- BaMn2Ge2(105) slab (space group I4/mmm, No. 139): r²SCAN electron work function 3.00 eV
- ZnSnBi2 (space group I-42d), (110) surface: r2SCAN+rVV10 electron work function 4.35 eV
- CaPtSi (space group P213), (210) surface: r²SCAN electron work function 3.91 eV
- CuTa2Te4(20-1) slab (space group C2/m, No. 12): r²SCAN electron work function 4.90 eV
- Sc2Fe3Al(10-12) slab (space group P6_3/mmc, No. 194): r²SCAN electron work function 3.37 eV
- K3PdHg2(100) slab (space group Pnma, No. 62): r²SCAN electron work function 2.50 eV
- Fe5Co6Al(123) slab (space group Immm, No. 71): RPBE electron work function 4.65 eV
- Zr4Zn3(11-20) slab (space group P6/mmm, No. 191): r²SCAN electron work function 4.19 eV
- MnCoGe4 (space group I4/m), (114) surface: r²SCAN electron work function 4.43 eV
- In2Sn5Bi2(31-2) slab (space group C2/m, No. 12): RPBE electron work function 3.88 eV
- CuPd5Se8(51-2) slab (space group C2/m, No. 12): r²SCAN electron work function 5.42 eV
- TaSe3(10-1) slab (space group P2_1/m, No. 11): rev-vdW-DF2 electron work function 5.23 eV
- NdCd(111) slab (space group Pm-3m, No. 221): r²SCAN electron work function 3.08 eV
- HfIr2(116) slab (space group I4_1/amd, No. 141): r²SCAN electron work function 4.75 eV
- CuAsTe(011) slab (space group Pnma, No. 62): r2SCAN+rVV10 electron work function 5.03 eV
- CaNi2As2(105) slab (space group I4/mmm, No. 139), without spin polarization: r2SCAN+rVV10 electron work function 3.55 eV
- Zr5O2N5(101) slab (space group C2/m, No. 12): r²SCAN electron work function 3.71 eV
- AlB2-type YSi2(11-20) slab: r²SCAN electron work function 3.79 eV [experiment: YSi2 (phase not stated): work function = 3.26 eV]
- ZrPdAl2(130) slab (space group Cmcm, No. 63): r²SCAN electron work function 4.06 eV
- Al2AsSe(110) slab (space group P4/mmm, No. 123): r²SCAN electron work function 3.73 eV
- Tb11Ni4In9 (space group Cmmm), (100) surface, no spin: r²SCAN electron work function 2.96 eV
- Gd3InSi(130) slab (space group Cmmm, No. 65): r²SCAN electron work function 3.03 eV
- MnCo5Ga4(0001) slab (space group R-3m, No. 166): r²SCAN electron work function 4.69 eV
- β-PtO2 (space group Pnnm), (110) surface: r2SCAN+U+rVV10 electron work function 7.05 eV